Computed values

DFT (r2SCAN) run on amorphous InGaZnO4 of low density (4.75 g/cm³), In atom (bonded to 4 O and 1 H; to 5 O without the defect; 2.12 Å from the defect) at interstitial H (charge -1; as H on metal; nearest metals Zn at 1.6 Å, In at 2.1 Å, Zn at 2.1 Å, Ga at 3.0 Å and In at 3.2 Å) (remark: such values missed their lab check, which had only other elements; a learned potential made the glass; usually not the lowest form at this charge) finished: C_Q(¹¹⁵In) = -160 MHz, asymmetry ηQ of the quadrupole coupling tensor = 0.85